tetragonal B<sub>5</sub>PAs<sub>2</sub>Sb<sub>2</sub> (I-4m2) / HSE / calculated smallest direct gap: 1.193 eV